| compound | space group | case | method | remark | result |
|---|---|---|---|---|---|
| Ba₃O₄Sr | No. 221 | +1.5% shear strain between [110] and [001] | DFT-PBEsol | without LO-TO splitting | highest Γ-point phonon frequency 219 cm-1 |
| LiNbO3-type O₃PbZn | - | - | DFT-r2SCAN | - | formation energy from the elements -1.22 eV per atom |
| Ba₂S₂Se | No. 12 | - | AFQMC | - | E_coh 4.348 eV per atom |
| AsCu₃Mg₂ | No. 166 | - | DFT-r2SCAN | - | volume 14.8 Å3/atom |